* MnTa2S4Se2 (space group P3m1), V substituting for Ta (site 1 of 2), 1 in 8: rVV10 (remark: not the ground state) density of electronic states g(E) within roughly 0.4 eV on either side of the Fermi level 0.577 states/eV per atom, spin polarisation near the Fermi level -9.83 %, total spin magnetic moment of the cell 11.43 μB, largest single-site spin moment (m_max) 2.573 μB
* In2TeS4 (space group No. 87), neutral tellurium monovacancy, calculated in a cell of 28 atoms: PBEsol (remark: doubtful: the moment doesn't fit the electron count, so bands are partly filled on this k-mesh) total spin magnetic moment of the cell 1.815 μB, largest single-site spin moment (m_max) 0.187 μB